Calculated properties

Calculations on Ba2ZrTiO6 (space group Fm-3m) (-0.5% uniaxial strain along [110]) with DFT-LDA (remark: doubtful) yield a hole conductivity effective mass (directional harmonic mean) of 1.158 m_e.

With DFT (PBE), we obtain for Ga₂AlPAs₂ (space group Pm, #6) (-1% biaxial strain in the (001) plane) a hole conductivity effective mass (directional harmonic mean) of 0.177 m_e.

With GFN1-xTB (tight binding), we obtain for β-silicon nitride (-2% uniaxial strain along [1-100]) a hole conductivity effective mass (directional harmonic mean) of 1.640 m_e, a strain energy Es of 3.239 meV/atom and a uniaxial tensile stress (negative in compression) of -4.514 GPa.

With r2SCAN meta-GGA, we obtain for In₂Ga₄AlSb₇ (space group Imm2, #44) a hole conductivity effective mass (directional harmonic mean) of 0.078 m_e.

With PBE+U, we obtain for La₂Ag₂Hf₃O₁₀ (space group I4/mmm, #139) (remark: doubtful) a hole conductivity effective mass (directional harmonic mean) of 2.453 m_e.

With PBE+D3(BJ), we obtain for CdInAlO₄ (space group R3m, #160) (+1.5% biaxial strain in the (0001) plane) (remark: doubtful) a hole conductivity effective mass (directional harmonic mean) of 3.032 m_e.

With DFT (PBEsol), we obtain for Pb₂HfTiO₆ (space group Fm3̄m, #225) a hole conductivity effective mass (directional harmonic mean) of 0.437 m_e.

With DFT (PBEsol), we obtain for Pb₂AlTaO₆ (space group P4/mmm, #123) (-0.5% biaxial strain in the (001) plane) a hole conductivity effective mass (directional harmonic mean) of 0.502 m_e.

Calculations on Y₂GeSnO₇ (space group Cm, #8) (-1.5% biaxial strain in the (010) plane) with optB88-vdW (remark: doubtful) yield a hole conductivity effective mass (directional harmonic mean) of 2.362 m_e.

With PBE+D3(BJ), we obtain for Li2PbGeSe4 (space group I-4) a hole conductivity effective mass (directional harmonic mean) of 0.750 m_e.

With DFT-LDA, we obtain for SrCaHf2O6 (space group P4/mmm) (remark: doubtful) a hole conductivity effective mass (directional harmonic mean) of 1.241 m_e.

With r2SCAN+D3(BJ), we obtain for TlGaSeTe (space group R3m, #160) (remark: doubtful: the gap is so narrow that the bands may be inverted) a hole conductivity effective mass (directional harmonic mean) of 0.096 m_e.